First-principles data

AlH(CH3)2Cl* on Al-terminated RuAl(100) was studied in RPBE//rev-vdW-DF2 (remark: the same calculation in rev-vdW-DF2 missed its lab check), where its formation energy (against Al(s), CH4(g), HCl(g) and H2(g)) equals -0.99 eV. Within r2SCAN+rVV10//rev-vdW-DF2, SiHF adsorbed on the Ru(0001) surface (remark: the same calculation in rev-vdW-DF2 missed its lab check; a bond is so stretched that an adsorbate may be little more than its pieces; some starts fell apart, so it may be short-lived) is found to have a formation energy (against HF(g), SiH4(g) and H2(g)) of -3.47 eV.